Q: What does DD-PBE0 on HSE06 geometries give for a vacancy–Mg defect pair (V<sub>Zn</sub>–Mg<sub>Zn</sub>) in ZnO (charge +1, spin 3/2, about Cs symmetry, nucleus: Zn with 4 O at 1.94 to 2.00 Å, 2.0 Å from the atom with the most spin, mean of 2 alike, the lower in isotropic coupling's size of 2 such) (remark: the isotropic part lacks core polarization)?
A: The isotropic ⁶⁷Zn hyperfine coupling a is -6.31 MHz and the axial ⁶⁷Zn hyperfine coupling b (A∥ = a + 2b) is -0.63 MHz.